Task: estimate the mBEEF result for ScGa2AlN4 [Amm2] (-0.75% uniaxial strain along [100]).
Answer: atomic volume 11.9 Å3/atom

Q: What does DFT-HSE06 give for monoclinic LiCuIn2TeSe3 [Cm]?
A: The atomic volume is 26.9 Å3/atom.

Q: What does DFT-PBEsol give for VIr2Zn [P4/mmm] (+2% biaxial strain in the (001) plane)?
A: The atomic volume is 13.7 Å3/atom.

Q: What does MACE-MPA-0 (machine-learned potential) give for rhombohedral TaIrNiAl [R3m] (remark: doubtful)?
A: The atomic volume is 14.5 Å3/atom.

Q: What does PET-MAD-S 1.6+D3(BJ) (machine-learned potential) give for Mg5ZnO6 [P-3m1] (at 20 GPa)?
A: The atomic volume is 8.4 Å3/atom.

Q: What does DFT-PBEsol give for trigonal ZrTaNb2N4 [P3m1]?
A: The atomic volume is 10.7 Å3/atom.

Q: What does MACE-MPA-0 (machine-learned potential) give for Si3N2O3 [Cmcm]?
A: The atomic volume is 9.1 Å3/atom.

Task: estimate the DFT-PBEsol result for D019 Ti3In [P63/mmc].
Answer: atomic volume 17.5 Å3/atom